DFT results

B3 Ru1 in Pmmn, #59 was studied in r²SCAN, where its formation enthalpy equals -0.13 eV per atom.